{"compound": "a-InGaZnO4", "system": "O atom (bonded to 1 In, 2 Ga and 1 Zn; 3.65 Å from the defect) at an O vacancy holding two H (charge +2; as one H on metal and a hydroxyl; the missing O was bonded to 1 Ga and 3 Zn; nearest metals Zn at 1.8 Å, Zn at 1.9 Å, Zn at 2.7 Å, Ga at 3.1 Å and In at 3.4 Å)", "method": "LAK on r²SCAN geometries", "remark": "such values missed their lab check; a learned potential made the glass", "¹⁷O quadrupolar coupling constant C_Q [MHz]": 2.99}
{"compound": "amorphous In-Ga-Zn oxide (In:Ga:Zn = 4:1:1)", "system": "O atom (bonded to 2 In and 1 Ga; 3.55 Å from the defect) at an O vacancy holding two H (charge +2; as one H on metal and a hydroxyl; the missing O was bonded to 4 In; nearest metals In at 2.1 Å, In at 2.2 Å, In at 2.3 Å, In at 2.7 Å and In at 3.6 Å)", "method": "LAK on r²SCAN geometries", "remark": "such values missed their lab check; a learned potential made the glass; includes a lasting rearrangement of the glass", "¹⁷O quadrupolar coupling constant C_Q [MHz]": 5.25}
{"compound": "amorphous In-Zn mixed oxide with a molar In-to-Zn ratio of 1:5", "system": "O atom (bonded to 1 In and 3 Zn; 3.50 Å from the defect) at interstitial H (charge +1; as a hydroxyl; nearest metals Zn at 2.4 Å, In at 2.8 Å, Zn at 2.8 Å, Zn at 2.8 Å and In at 2.9 Å)", "method": "r²SCAN", "remark": "such values missed their lab check; a learned potential made the glass; includes a lasting rearrangement of the glass", "¹⁷O quadrupolar coupling constant C_Q [MHz]": 5.11, "ηQ": 0.31}
{"compound": "non-crystalline In–Ga–Zn oxide with [In]:[Ga]:[Zn] = 2:2:1", "system": "O atom (bonded to 1 In and 2 Ga; 3.00 Å from the defect) at interstitial H (charge -1; as H on metal; nearest metals In at 1.9 Å, In at 2.0 Å, Ga at 2.8 Å, Ga at 3.0 Å and In at 3.3 Å)", "method": "LAK on r²SCAN geometries", "remark": "such values missed their lab check; a learned potential made the glass; usually not the lowest form at this charge", "¹⁷O quadrupolar coupling constant C_Q [MHz]": 4.85}
{"compound": "amorphous In-Ga oxide (In:Ga = 3:1)", "system": "O atom (bonded to 4 In at 2.09 to 2.46 Å), defect-free, quenched sample 2", "method": "LAK on r²SCAN geometries", "remark": "such values missed their lab check; a learned potential made the glass", "¹⁷O quadrupolar coupling constant C_Q [MHz]": 1.34}
{"compound": "non-crystalline In–Ga–Zn oxide with [In]:[Ga]:[Zn] = 1:1:2", "system": "O atom (bonded to 1 In and 3 Zn; 2.70 Å from the defect) at an O vacancy (charge +2; the missing O was bonded to 2 In and 2 Zn; nearest metals Zn at 2.1 Å, In at 2.1 Å, In at 2.5 Å, Zn at 2.7 Å and Zn at 3.3 Å)", "method": "LAK on r²SCAN geometries", "remark": "such values missed their lab check; a learned potential made the glass", "¹⁷O quadrupolar coupling constant C_Q [MHz]": -1.88}
{"compound": "amorphous In-Ga-Zn oxide (In:Ga:Zn = 3:1:2)", "system": "O atom (bonded to 3 In and 1 Ga; 2.82 Å from the defect) at an O vacancy holding two H (charge +2; as one H on metal and a hydroxyl; the missing O was bonded to 2 In, 1 Ga and 1 Zn; nearest metals In at 2.0 Å, In at 2.2 Å, Ga at 2.2 Å, Zn at 2.9 Å and Ga at 3.4 Å)", "method": "r²SCAN", "remark": "such values missed their lab check; a learned potential made the glass", "¹⁷O quadrupolar coupling constant C_Q [MHz]": -2.66, "ηQ": 0.25}
{"compound": "amorphous In-Ga-Zn oxide (In:Ga:Zn = 4:2:3)", "system": "O atom (bonded to 2 In and 2 Zn at 1.98 to 2.22 Å), defect-free, quenched sample 2", "method": "HSE06 on r²SCAN geometries", "remark": "such values missed their lab check; a learned potential made the glass", "¹⁷O quadrupolar coupling constant C_Q [MHz]": 1.62}
{"compound": "amorphous In-Ga mixed oxide with a molar In-to-Ga ratio of 1:1", "system": "O atom (bonded to 3 Ga; 1.45 Å from the defect) at an O vacancy (charge +2; the missing O was bonded to 1 In and 2 Ga; nearest metals Ga at 1.7 Å, Ga at 1.8 Å, In at 2.1 Å, Ga at 3.0 Å and Ga at 3.2 Å)", "method": "r²SCAN", "remark": "such values missed their lab check; a learned potential made the glass", "¹⁷O quadrupolar coupling constant C_Q [MHz]": 4.55, "ηQ": 0.54}
{"compound": "non-crystalline In–Ga–Zn oxide with [In]:[Ga]:[Zn] = 1:3:2", "system": "O atom (bonded to 2 Ga and 1 Zn at 1.83 to 2.00 Å), defect-free, quenched sample 2", "method": "HSE06 on r²SCAN geometries", "remark": "such values missed their lab check; a learned potential made the glass", "¹⁷O quadrupolar coupling constant C_Q [MHz]": 5.53}
{"compound": "amorphous Ga-Zn oxide (Ga:Zn = 5:1)", "system": "O atom (bonded to 2 Ga and 1 Zn at 1.87 to 1.88 Å), defect-free, quenched sample 2", "method": "r²SCAN", "remark": "such values missed their lab check; a learned potential made the glass", "¹⁷O quadrupolar coupling constant C_Q [MHz]": 5.41, "ηQ": 0.31}
{"compound": "amorphous In-Zn mixed oxide with a molar In-to-Zn ratio of 1:1", "system": "O atom (bonded to 2 In and 2 Zn; 3.60 Å from the defect) at interstitial H (charge +1; as a hydroxyl; nearest metals Zn at 2.2 Å, Zn at 2.3 Å, In at 2.4 Å, Zn at 2.8 Å and In at 2.9 Å)", "method": "LAK on r²SCAN geometries", "remark": "such values missed their lab check; a learned potential made the glass", "¹⁷O quadrupolar coupling constant C_Q [MHz]": 1.32}
{"compound": "non-crystalline In–Ga–Zn oxide with [In]:[Ga]:[Zn] = 3:1:1", "system": "O atom (bonded to 2 In, 1 Ga and 1 Zn; 3.86 Å from the defect) at an O vacancy (charge 0; the missing O was bonded to 3 In; nearest metals In at 1.9 Å, In at 1.9 Å, In at 2.0 Å, Ga at 3.5 Å and In at 3.8 Å)", "method": "LAK on r²SCAN geometries", "remark": "such values missed their lab check; a learned potential made the glass", "¹⁷O quadrupolar coupling constant C_Q [MHz]": 2.80}
{"compound": "amorphous In2O3", "system": "O atom (bonded to 3 In at 2.06 to 2.10 Å), defect-free, quenched sample 3", "method": "LAK on r²SCAN geometries", "remark": "such values missed their lab check; a learned potential made the glass", "¹⁷O quadrupolar coupling constant C_Q [MHz]": 3.67}
{"compound": "amorphous In-Zn mixed oxide with a molar In-to-Zn ratio of 1:2", "system": "O atom (bonded to 3 In and 1 Zn; 2.84 Å from the defect) at interstitial H (charge -1; as H on metal; nearest metals In at 1.9 Å, In at 1.9 Å, In at 3.1 Å, Zn at 3.1 Å and Zn at 3.2 Å)", "method": "r²SCAN", "remark": "such values missed their lab check; a learned potential made the glass; usually not the lowest form at this charge", "¹⁷O quadrupolar coupling constant C_Q [MHz]": -2.70, "ηQ": 0.19}
{"compound": "non-crystalline In–Ga–Zn oxide with [In]:[Ga]:[Zn] = 1:4:1", "system": "O atom (bonded to 1 In and 2 Ga; 3.78 Å from the defect) at an O vacancy (charge 0; the missing O was bonded to 1 In and 2 Ga; nearest metals Ga at 1.6 Å, Ga at 1.7 Å, In at 2.0 Å, Ga at 3.0 Å and Ga at 3.3 Å)", "method": "r²SCAN", "remark": "such values missed their lab check; a learned potential made the glass", "¹⁷O quadrupolar coupling constant C_Q [MHz]": 5.30, "ηQ": 0.72}